DFT results

r2SCAN+rVV10 predicts that calcite lutetium borate (R-3c) has a static dielectric constant of 11.9. DFT-r2SCAN gives monoclinic lithium indium sulfide (LiInS2) (Pm) a static dielectric constant of 8.2.